First-principles data

| crystal | symmetry | functional | result |
|---|---|---|---|
| K2Rh2SnO6 | C2/m | r2SCAN | Sn 5p PDOS per atom integrated over occupied states 0.8; barycentre of the filled part of the Sn 5p band referenced to the valence band edge E_v -5.20 eV; O 2p PDOS per atom integrated over occupied states 5.0; barycentre of the filled part of the O 2p band referenced to the valence band edge E_v -3.79 eV |
| Hf2TiNiIr2Al3 | Amm2 | r2SCAN | Hf 5d PDOS per atom integrated over occupied states 3.1; normalized first moment of the occupied Hf 5d projected density of states about E_F -2.93 eV; Ti 3d PDOS per atom integrated over occupied states 2.8; normalized first moment of the occupied Ti 3d projected density of states about E_F -2.19 eV; Ni 3d PDOS per atom integrated over occupied states 8.9; normalized first moment of the occupied Ni 3d projected density of states about E_F -2.29 eV |
| Mg8Sn2Bi | C2/m | r2SCAN | Sn 5s PDOS per atom integrated over occupied states 1.8; normalized first moment of the occupied Sn 5s projected density of states about E_F -7.63 eV; Sn 5p PDOS per atom integrated over occupied states 4.2; normalized first moment of the occupied Sn 5p projected density of states about E_F -2.78 eV; Bi 6s PDOS per atom integrated over occupied states 1.9; normalized first moment of the occupied Bi 6s projected density of states about E_F -11.46 eV |
| BiSb3Te6 | R-3m | r2SCAN+rVV10 | Te 5s PDOS per atom integrated over occupied states 1.9; barycentre of the filled part of the Te 5s band referenced to the valence band edge E_v -11.25 eV; Te 5p PDOS per atom integrated over occupied states 4.3; barycentre of the filled part of the Te 5p band referenced to the valence band edge E_v -2.75 eV |
| Ag6Au5 | C2/m | r2SCAN | Ag 4d PDOS per atom integrated over occupied states 9.9; normalized first moment of the occupied Ag 4d projected density of states about E_F -4.53 eV; Au 5d PDOS per atom integrated over occupied states 9.8; normalized first moment of the occupied Au 5d projected density of states about E_F -4.28 eV |
| TlInICl | R3m | r2SCAN+rVV10 | Tl 6s PDOS per atom integrated over occupied states 1.9; barycentre of the filled part of the Tl 6s band referenced to the valence band edge E_v -4.92 eV; Tl 6p PDOS per atom integrated over occupied states 0.9; In 5s PDOS per atom integrated over occupied states 1.9; barycentre of the filled part of the In 5s band referenced to the valence band edge E_v -2.99 eV; In 5p PDOS per atom integrated over occupied states 0.9 |
| Co2PdPt4Cu | P4mm | r2SCAN | Cu 3d PDOS per atom integrated over occupied states 9.7; normalized first moment of the occupied Cu 3d projected density of states about E_F -2.44 eV |
| Tl2IrBr2F4 | C2/m | r2SCAN+rVV10 | Tl 6s PDOS per atom integrated over occupied states 1.9; barycentre of the filled part of the Tl 6s band referenced to the valence band edge E_v -3.54 eV; Tl 6p PDOS per atom integrated over occupied states 0.5; barycentre of the filled part of the Tl 6p band referenced to the valence band edge E_v -3.44 eV; Ir 5d PDOS per atom integrated over occupied states 6.7; barycentre of the filled part of the Ir 5d band referenced to the valence band edge E_v -3.37 eV |
| LaCu4In | F-43m | r2SCAN | La 5d PDOS per atom integrated over occupied states 2.6; barycentre of the filled part of the La 5d band referenced to the valence band edge E_v -3.12 eV; La 4f PDOS per atom integrated over occupied states 0.2; barycentre of the filled part of the La 4f band referenced to the valence band edge E_v -1.93 eV; Cu 3d PDOS per atom integrated over occupied states 9.7; barycentre of the filled part of the Cu 3d band referenced to the valence band edge E_v -3.09 eV |
| SrCa(CO3)2 | Pmc21 | r2SCAN | C 2p PDOS per atom integrated over occupied states 1.4; barycentre of the filled part of the C 2p band referenced to the valence band edge E_v -5.92 eV; O 2p PDOS per atom integrated over occupied states 4.9; barycentre of the filled part of the O 2p band referenced to the valence band edge E_v -3.05 eV |
| TaFeSi | P-62m | r2SCAN | Ta 5d PDOS per atom integrated over occupied states 4.3; normalized first moment of the occupied Ta 5d projected density of states about E_F -3.18 eV; Fe 3d PDOS per atom integrated over occupied states 6.8; normalized first moment of the occupied Fe 3d projected density of states about E_F -2.69 eV; Si 3p PDOS per atom integrated over occupied states 3.1; normalized first moment of the occupied Si 3p projected density of states about E_F -4.39 eV |
| Hf2CrNi9 | P4/mmm | r2SCAN | Hf 5d PDOS per atom integrated over occupied states 3.3; normalized first moment of the occupied Hf 5d projected density of states about E_F -3.41 eV; Cr 3d PDOS per atom integrated over occupied states 5.0; normalized first moment of the occupied Cr 3d projected density of states about E_F -2.38 eV; Ni 3d PDOS per atom integrated over occupied states 8.9; normalized first moment of the occupied Ni 3d projected density of states about E_F -2.15 eV |
| GdAcV2O8 | I-4m2 | r2SCAN | Gd 5d PDOS per atom integrated over occupied states 1.1; barycentre of the filled part of the Gd 5d band referenced to the valence band edge E_v -2.42 eV; Gd 4f PDOS per atom integrated over occupied states 7.1; barycentre of the filled part of the Gd 4f band referenced to the valence band edge E_v -2.50 eV; Ac 6d PDOS per atom integrated over occupied states 1.0; barycentre of the filled part of the Ac 6d band referenced to the valence band edge E_v -2.42 eV |
| Ca5CuZn4 | P4/mmm | r2SCAN | Cu 3d PDOS per atom integrated over occupied states 9.9; normalized first moment of the occupied Cu 3d projected density of states about E_F -2.74 eV; Zn 3d PDOS per atom integrated over occupied states 10; normalized first moment of the occupied Zn 3d projected density of states about E_F -7.17 eV |
| Ba3YFe2O9 | P-3m1 | r2SCAN+U | O 2p PDOS per atom integrated over occupied states 5.1; normalized first moment of the occupied O 2p projected density of states about E_F -2.03 eV |
| C7H12Ag3N3O6S | P-1 | r2SCAN+rVV10 | Ag 4d PDOS per atom integrated over occupied states 9.8; barycentre of the filled part of the Ag 4d band referenced to the valence band edge E_v -2.94 eV; C 2p PDOS per atom integrated over occupied states 2.6; barycentre of the filled part of the C 2p band referenced to the valence band edge E_v -5.60 eV; O 2p PDOS per atom integrated over occupied states 4.8; barycentre of the filled part of the O 2p band referenced to the valence band edge E_v -4.14 eV |
| In5Bi | C2/m | r2SCAN | In 5s PDOS per atom integrated over occupied states 1.3; normalized first moment of the occupied In 5s projected density of states about E_F -4.83 eV; In 5p PDOS per atom integrated over occupied states 1.7; normalized first moment of the occupied In 5p projected density of states about E_F -3.27 eV; Bi 6s PDOS per atom integrated over occupied states 1.7; normalized first moment of the occupied Bi 6s projected density of states about E_F -10.75 eV |
| La2SbS5 | Pbam | r2SCAN | S 3p PDOS per atom integrated over occupied states 4.6; normalized first moment of the occupied S 3p projected density of states about E_F -2.93 eV |
| C15H21Br3 | R3 | r2SCAN+rVV10 | C 2p PDOS per atom integrated over occupied states 3.2; H 1s PDOS per atom integrated over occupied states 0.7; barycentre of the filled part of the H 1s band referenced to the valence band edge E_v -5.07 eV; Br 4p PDOS per atom integrated over occupied states 5.2; barycentre of the filled part of the Br 4p band referenced to the valence band edge E_v -1.68 eV |
| Sc4BiSb2Te | P2/m | r2SCAN+rVV10 | Sb 5s PDOS per atom integrated over occupied states 1.6; normalized first moment of the occupied Sb 5s projected density of states about E_F -9.92 eV; Sb 5p PDOS per atom integrated over occupied states 4.0; normalized first moment of the occupied Sb 5p projected density of states about E_F -3.04 eV; Te 5s PDOS per atom integrated over occupied states 1.7; normalized first moment of the occupied Te 5s projected density of states about E_F -12.63 eV |
| CuBF4 | P21/c | r2SCAN | Cu 3d PDOS per atom integrated over occupied states 9.8; barycentre of the filled part of the Cu 3d band referenced to the valence band edge E_v -0.84 eV; B 2p PDOS per atom integrated over occupied states 0.8; barycentre of the filled part of the B 2p band referenced to the valence band edge E_v -9.00 eV; F 2p PDOS per atom integrated over occupied states 5.5; barycentre of the filled part of the F 2p band referenced to the valence band edge E_v -6.77 eV |
| Fr6IBr5 | C2/m | r2SCAN+rVV10 | I 5p PDOS per atom integrated over occupied states 5.7; barycentre of the filled part of the I 5p band referenced to the valence band edge E_v -0.13 eV; Br 4p PDOS per atom integrated over occupied states 5.8; barycentre of the filled part of the Br 4p band referenced to the valence band edge E_v -0.56 eV |
| Fr2AgScBr6 | Fm-3m | r2SCAN+rVV10 | Ag 4d PDOS per atom integrated over occupied states 9.9; barycentre of the filled part of the Ag 4d band referenced to the valence band edge E_v -1.94 eV; Sc 3d PDOS per atom integrated over occupied states 1.6; Br 4p PDOS per atom integrated over occupied states 5.6; barycentre of the filled part of the Br 4p band referenced to the valence band edge E_v -1.68 eV |
| Bi2ZnNiO6 | P21/c | r2SCAN+U | Bi 6s PDOS per atom integrated over occupied states 1.5; normalized first moment of the occupied Bi 6s projected density of states about E_F -9.04 eV; Bi 6p PDOS per atom integrated over occupied states 1.2; normalized first moment of the occupied Bi 6p projected density of states about E_F -4.68 eV; Zn 3d PDOS per atom integrated over occupied states 9.9; normalized first moment of the occupied Zn 3d projected density of states about E_F -5.27 eV |